First-principles data

At the GGA-PBEsol level, rhombohedral ordered Ba0.5Sr0.5TeO3 [No. 148] shows an elastic tensor component C13 of 31.07 GPa, an elastic tensor component C33 of 55.15 GPa, an elastic tensor component C44 of 18.32 GPa, an isotropic Poisson ratio (VRH) of 0.303, a vL (polycrystal) of 3.998 km/s and a vt (polycrystal) of 2.126 km/s. At the GGA-PBEsol level, tetragonal ordered CsNa0.5Li0.5S [No. 115] shows an elastic tensor component C13 of 17.67 GPa, an elastic tensor component C33 of 32.45 GPa, an elastic tensor component C44 of 11.25 GPa, an isotropic Poisson ratio (VRH) of 0.277, a vL (polycrystal) of 3.332 km/s and a vt (polycrystal) of 1.849 km/s.